First-principles data

Calculations on Ba4PoTe3 [Pm-3m, No. 221] with r2SCAN meta-GGA yield an orientationally averaged effective hole mass (harmonic average) of 0.402 m0, a highest phonon frequency at q = 0 for the cell used in the calculation of 96.89 cm^-1 and an E_mix (ref. BaPo and BaTe, both Fm-3m) of 2.934 meV per atom.

Calculations on Mg2S4SeZn3 [R3m, No. 160] with DFT-LDA yield an orientationally averaged effective hole mass (harmonic average) of 0.380 m0.

With TASK, we obtain for C3GeSi3Sn [Cm, No. 8] an orientationally averaged effective hole mass (harmonic average) of 0.308 m0.

With r2SCAN meta-GGA, we obtain for BeMg4S5 [I-4m2] an orientationally averaged effective hole mass (harmonic average) of 0.835 m0.

Calculations on BaCa3O5Sr [Cm, No. 8] with GGA-PBEsol (remark: doubtful) yield an orientationally averaged effective hole mass (harmonic average) of 0.878 m0.

With rev-vdW-DF2, we obtain for Ba4S5Se3Si2 [P1, No. 1] (remark: doubtful) an orientationally averaged effective hole mass (harmonic average) of 0.552 m0.

With r²SCAN+rVV10, we obtain for aluminum monoxycarbide (Al2CO) [P-4m2, No. 115] an orientationally averaged effective hole mass (harmonic average) of 0.695 m0.

With LMBJ, we obtain for AuGaHf [F-43m, No. 216] an orientationally averaged effective hole mass (harmonic average) of 0.730 m0.

With GLLB-SC, we obtain for GeHf2PtS8 [C2/m, No. 12] an orientationally averaged effective hole mass (harmonic average) of 0.738 m0.

With GGA-PBEsol, we obtain for C4CdN8Zn3 [R-3m, No. 166] an orientationally averaged effective hole mass (harmonic average) of 0.734 m0, a Hill-averaged shear modulus G_H of 30.71 GPa, a Young's modulus (Voigt–Reuss–Hill average) of 84.60 GPa, a single-crystal elastic constant C11 of 146.2 GPa, a single-crystal elastic constant C12 of 67.56 GPa and a single-crystal elastic constant C13 of 84.06 GPa.

Calculations on CsFH [C2/m, No. 12] with PBEsol+D4 (remark: doubtful) yield an orientationally averaged effective hole mass (harmonic average) of 2.054 m0.

With r2SCAN meta-GGA, we obtain for BaCsSb [P4/nmm, No. 129] (remark: doubtful) an orientationally averaged effective hole mass (harmonic average) of 0.993 m0.

With mTASK, we obtain for MgInAlTe4 [I-4] an orientationally averaged effective hole mass (harmonic average) of 0.507 m0.

With DFT-LDA, we obtain for Ca2V2O7 [C2/m] (remark: doubtful) an orientationally averaged effective hole mass (harmonic average) of 3.322 m0.

With r2SCAN meta-GGA, we obtain for ClO2PbSc [I4mm, No. 107] an orientationally averaged effective hole mass (harmonic average) of 1.337 m0.

Calculations on K2AgCuTe2 [P-6m2] with GGA-PBEsol yield an orientationally averaged effective hole mass (harmonic average) of 0.131 m0, a Hill-averaged shear modulus G_H of 17.47 GPa, a Young's modulus (Voigt–Reuss–Hill average) of 43.85 GPa, a single-crystal elastic constant C11 of 84.64 GPa and a single-crystal elastic constant C12 of 37.98 GPa.

Calculations on LuTaN2O [Ima2] with r2SCAN meta-GGA yield an orientationally averaged effective hole mass (harmonic average) of 1.346 m0, a Hill-averaged shear modulus G_H of 110.8 GPa, a Young's modulus (Voigt–Reuss–Hill average) of 286.2 GPa, a Voigt-Reuss-Hill Poisson ratio ν_VRH of 0.292 and a speed of sound (longitudinal, polycrystalline) of 5.859 km s⁻¹.

With r2SCAN meta-GGA, we obtain for O8P2PbZr [P-3m1, No. 164] (remark: doubtful) an orientationally averaged effective hole mass (harmonic average) of 4.834 m0.

Calculations on Cd2O8Sn3 [C2/m, No. 12] with HSE06 hybrid DFT (remark: doubtful) yield an orientationally averaged effective hole mass (harmonic average) of 1.698 m0.

Calculations on AsK2PZn2 [P-6m2, No. 187] with GGA-PBEsol yield an orientationally averaged effective hole mass (harmonic average) of 0.128 m0, a Hill-averaged shear modulus G_H of 26.89 GPa, a Young's modulus (Voigt–Reuss–Hill average) of 65.37 GPa, a single-crystal elastic constant C11 of 115.4 GPa and a single-crystal elastic constant C12 of 34.00 GPa.

Calculations on MgCd3SeTe3 [Pm] with LAK yield an orientationally averaged effective hole mass (harmonic average) of 0.296 m0.

With r2SCAN meta-GGA, we obtain for SnGe5S2Te4 [Cm] an orientationally averaged effective hole mass (harmonic average) of 0.240 m0.

Calculations on FrLuTe2 [P63/mmc] with GGA-PBEsol yield an orientationally averaged effective hole mass (harmonic average) of 0.356 m0, a Hill-averaged shear modulus G_H of 17.80 GPa, a Young's modulus (Voigt–Reuss–Hill average) of 44.71 GPa, a single-crystal elastic constant C11 of 49.09 GPa and a single-crystal elastic constant C12 of 18.51 GPa.

Calculations on LaO8V2Y [I-4m2, No. 119] with r2SCAN meta-GGA (remark: doubtful) yield an orientationally averaged effective hole mass (harmonic average) of 4.184 m0.

Calculations on PbP2Te4 [R-3m] with MS-B86bl yield an orientationally averaged effective hole mass (harmonic average) of 0.188 m0.

With mTASK, we obtain for AsBa4Cl5 [Immm, No. 71] (remark: doubtful) an orientationally averaged effective hole mass (harmonic average) of 3.321 m0.

With GGA-PBEsol, we obtain for BeZn3SeTeS2 [Pmm2] (remark: doubtful) an orientationally averaged effective hole mass (harmonic average) of 0.453 m0.

With mBEEF, we obtain for Cd2O8Zr3 [C2/m, No. 12] (remark: doubtful) an orientationally averaged effective hole mass (harmonic average) of 1.931 m0.

With optB88-vdW, we obtain for Al2ILiS3 [Cm, No. 8] (remark: doubtful) an orientationally averaged effective hole mass (harmonic average) of 0.738 m0.

With r²SCAN+D4, we obtain for BrCd2ClF4Na2 [I4mm, No. 107] (remark: doubtful) an orientationally averaged effective hole mass (harmonic average) of 2.161 m0.

With r2SCAN meta-GGA, we obtain for Cl3F3RaSn [P1, No. 1] (remark: doubtful) an orientationally averaged effective hole mass (harmonic average) of 5.976 m0.

With TM, we obtain for AuAsCO [P21/m] an orientationally averaged effective hole mass (harmonic average) of 0.409 m0.